Computed values

Bi12SiO20 (I23), (110) surface, ending in Bi over 3 O; r2SCAN; computed gap at face 2.81 eV
Cu6TaNbSe8 (#216), tantalum antisite on the niobium site, defect formation energy minimized over growth conditions; r²SCAN with HSE06 band edges; formation energy with Fermi level in mid gap -0.07 eV
SrCaSe2 (R-3m), (10-17) surface, ending in half a plane of Ca over Se; r²SCAN+rVV10; tensile surface stress averaged over directions 0.1 N/m
La2OSeF2 (#166), lanthanum monovacancy, 6c site (0, 0, 0.13); HSE06 (remark: further charges may be stable); transition level above valence band (+1/-3) 1.09 eV; transition level below conduction band (+1/-3) 2.67 eV
TeO3 (R-3c), Te vacancy; r²SCAN with HSE06 band edges; zero phonon line (electron capture at charge +4) 1.60 eV; relaxation energy (electron capture at charge +4) 0.60 eV; mean phonon energy (electron capture at charge +4) 66 meV; lower bound on the Huang Rhys factor (electron capture at charge +4) 9.1; classical barrier to nonradiative capture (electron capture at charge +4) 0.41 eV; emission peak if radiative (electron capture at charge +4) 1.00 eV
CaAl12O19 (calcium hexaluminate) (#186), (10-10) surface plane, terminated by Ca (out of CaAl6O2), with O, half a layer of O, Al6O2 (out of CaAl6O2) and 2 O beneath; r2SCAN; outer atoms move out from slab middle (Ca) -0.46 Å
Ba3P2Se8 (#14), selenium monovacancy, Wyck. 4e, frac. coords 0.07 0.72 0.9, defect's lowest-energy growth limit; r²SCAN+rVV10 with HSE06 band edges; formation energy with Fermi level at valence band top (charge +2) 0.24 eV
CdZnS2 (#26), substitutional vanadium on the zinc site; r²SCAN with HSE06 band edges; unpaired electrons (charge +2) 1; unpaired electrons (charge +1) 2; unpaired electrons (charge 0) 3